DFT results

Cu cluster of 4 atoms on the Si(111) surface, each top Si site bearing a single CH₃, lowest-energy structure found, unreacted with the surface
functional: rev-vdW-DF2
remark: the same calculation in r2SCAN+rVV10 missed its lab check; an atom lies within the surface; includes the cost of raising sunken adatoms to the surface
energy per atom to break the cluster up completely into isolated adatoms on the surface: 0.00 eV

cluster of 2 Ir atoms on Pt(111), lowest-energy structure found, unreacted with the surface
functional: r2SCAN+rVV10
remark: this method missed its lab check; includes a change of the slab's own moment; the program warned about an electronic state
energy per atom to break the cluster up completely into isolated adatoms on the surface: 0.49 eV
ΔE for detaching one adatom to infinite separation on the surface: 0.98 eV

Ni2 cluster adsorbed on clean alpha-Al₂O₃(0001), lowest-energy structure found, unreacted with the surface
functional: DFT-PBEsol
remark: the same calculation in r2SCAN+rVV10 missed its lab check; the flat form isn't level
energy per atom to break the cluster up completely into isolated adatoms on the surface: 1.05 eV
ΔE for detaching one adatom to infinite separation on the surface: 2.10 eV
ΔE per atom relative to bulk metal: 2.43 eV
per-atom atomization energy of the supported cluster, to free atoms and the bare surface: 3.03 eV

cluster of 2 Pd atoms on Cu(100), lowest-energy structure found, unreacted with the surface
functional: RPBE
remark: the same calculation in r2SCAN+rVV10 missed its lab check
energy per atom to break the cluster up completely into isolated adatoms on the surface: 0.08 eV
ΔE for detaching one adatom to infinite separation on the surface: 0.16 eV
per-atom atomization energy of the supported cluster, to free atoms and the bare surface: 2.95 eV